Computed values

At the DFT (LDA) level, lanthanum- and potassium-codoped perovskite SrHfO$_{3}$, 1 La and 1 K for Sr per 8 formula units (minimum-energy configuration among those sampled, fully optimized, Pm symmetry, a ≤ b ≤ c in pseudocubic notation, monodomain, clamped-cell response at 0 K) (remark: the same calculation in r2SCAN+rVV10 missed its lab check) shows a minimum eigenvalue of the total (electronic + ionic) dielectric tensor of 25.2, a middle eigenvalue of ε$_{static}$ of 28.0 and a largest principal zero-frequency dielectric constant of 29.6. According to r2SCAN+rVV10 with PBEsol's Born charges and ε∞, Zn/Nb-substituted BaTiO$_{3}$ in the perovskite structure (1 Ti-site Zn and 2 Ti-site Nb per 8 f.u.) (Cm symmetry, lowest in energy of the configurations tested, zero-stress cell, axes a$_{pc}$ ≤ b$_{pc}$ ≤ c$_{pc}$, single domain at constant strain and 0 K) (remark: this method missed its lab check; the cell is polar, so this may be a frozen ferroelectric's response) has a minimum eigenvalue of the total (electronic + ionic) dielectric tensor of 35.5, a middle eigenvalue of ε$_{static}$ of 51.9 and a largest principal zero-frequency dielectric constant of 118. At the DFT (LDA) level, perovskite (SrZrO$_{3}$)_8 containing 1 Zr-site In and 1 O-site F (lowest-energy config. found, stress = 0, SG P1, pseudocubic a ≤ b ≤ c, single domain, 0 K, const. strain) (remark: the same calculation in r2SCAN+rVV10 missed its lab check) shows a minimum eigenvalue of the total (electronic + ionic) dielectric tensor of 25.4, a middle eigenvalue of ε$_{static}$ of 27.3 and a largest principal zero-frequency dielectric constant of 31.9. At the DFT (LDA) level, (Y, W) co-doped rutile TiO$_{2}$ with 2 Y and 1 W on Ti sites in 16 formula units (lowest-energy ordering found, stress-free lattice, symmetry P1, ideal rutile axes chosen so that a ≤ b, single domain, mechanically clamped response at 0 K) (remark: the same calculation in r2SCAN+rVV10 missed its lab check; the rutile cell can't hold a distortion that may lower it; the cell is polar, so this may be a frozen ferroelectric's response; undoped rutile TiO2 comes out much too soft) shows a minimum eigenvalue of the total (electronic + ionic) dielectric tensor of 100, a middle eigenvalue of ε$_{static}$ of 146 and a largest principal zero-frequency dielectric constant of 217.